First-principles data

Task: estimate the r2SCANh result for thortveitite-type Cd₂As₂O₇.
Answer: net magnetic moment μ 0.0 μB/atom

Q: What does r2SCAN+rVV10 give for rock-salt SnSb [Fm3̄m]?
A: The net magnetic moment μ is 0.0 μB/atom.

Task: estimate the DFT (r2SCAN) result for LaMnCo₄ [Cmmm].
Answer: net magnetic moment μ 1.6 μB/atom

Task: estimate the DFT (r2SCAN) result for HgCdSe₂ [P3₂21].
Answer: net magnetic moment μ 0.0 μB/atom

Q: What does r2SCAN+rVV10 give for Cs₃PtH [Pm3̄m]?
A: The net magnetic moment μ is 0.0 μB/atom.

Task: estimate the HSEsol result for KAuTe [Cmcm].
Answer: net magnetic moment μ 0.0 μB/atom

Q: What does DFT (r2SCAN) give for La₂Zr₃SnSi₃ [P2₁]?
A: The net magnetic moment μ is 0.1 μB/atom.

Q: What does DFT (r2SCAN) give for Gd₃BSb [Pm3̄m]?
A: The net magnetic moment μ is 4.4 μB/atom.

Task: estimate the r2SCAN+rVV10 result for RbOH·2H₂O [I4mm].
Answer: net magnetic moment μ 0.0 μB/atom

Task: estimate the r2SCAN+rVV10 result for CsGaB₂O₅ [Fdd2].
Answer: net magnetic moment μ 0.0 μB/atom

Task: estimate the DFT (r2SCAN) result for Na₂LiVO₄ [Fdd2].
Answer: net magnetic moment μ 0.0 μB/atom

Task: estimate the r2SCAN+rVV10 result for CdGa₄Sb₄Se [R3m].
Answer: net magnetic moment μ 0.0 μB/atom

Q: What does r2SCAN+rVV10 give for Li2PtGe [F-43m]?
A: The net magnetic moment μ is 0.0 μB/atom.

Task: estimate the vdW-DF-cx result for rhombohedral PbZrO3 [R3m].
Answer: net magnetic moment μ 0.0 μB/atom

Task: estimate the DFT (r2SCAN) result for UAsN [P4/nmm].
Answer: net magnetic moment μ 0.0 μB/atom

Q: What does DFT (r2SCAN) give for MnFe₆InH₂ [Fm3̄m]?
A: The net magnetic moment μ is 1.0 μB/atom.

Task: estimate the DFT (r2SCAN) result for Gd₂Co₅B₄ [Fmmm].
Answer: net magnetic moment μ 1.2 μB/atom

Task: estimate the r2SCAN+rVV10 result for MgAs₂Br₂ [P3̄m1].
Answer: net magnetic moment μ 0.0 μB/atom

Task: estimate the DFT (r2SCAN) result for RbMgBe₃F₉ [R3].
Answer: net magnetic moment μ 0.0 μB/atom

Q: What does r2SCAN+U give for CrSbO3 [R3m]?
A: The net magnetic moment μ is 0.0 μB/atom.

Q: What does DFT (r2SCAN) give for ZrH₃ [R3̄c]?
A: The net magnetic moment μ is 0.0 μB/atom.

Q: What does DFT (r2SCAN) give for CeCoNi4 [Cmmm]?
A: The net magnetic moment μ is 0.4 μB/atom.

Task: estimate the DFT (r2SCAN) result for TlTaWO6 [Imma].
Answer: net magnetic moment μ 0.0 μB/atom

Q: What does DFT (r2SCAN) give for CaNi₃Mn₄O₈ [R3̄m]?
A: The net magnetic moment μ is 0.2 μB/atom.

Task: estimate the DFT (r2SCAN) result for ThSbN [I4/mmm].
Answer: net magnetic moment μ 0.0 μB/atom

Task: estimate the DFT-PBE result for GdSi2 [P6/mmm].
Answer: net magnetic moment μ 0.0 μB/atom

Q: What does r2SCAN+U give for K₂Co₂O₅ [R3̄m]?
A: The net magnetic moment μ is 0.0 μB/atom.

Task: estimate the DFT (r2SCAN) result for Zr4NiCu [I422].
Answer: net magnetic moment μ 0.0 μB/atom

Q: What does DFT (r2SCAN) give for VRuIrZn [P4/nmm]?
A: The net magnetic moment μ is 0.0 μB/atom.

Q: What does DFT (r2SCAN) give for CuWO3F2 [P21/m]?
A: The net magnetic moment μ is 0.0 μB/atom.

Q: What does r2SCAN+rVV10 give for Hf₅Sn₂Te₃Se₉ [Cm]?
A: The net magnetic moment μ is 0.0 μB/atom.

Q: What does DFT-PBE give for Zn₃PI₃ [C222₁]?
A: The net magnetic moment μ is 0.0 μB/atom.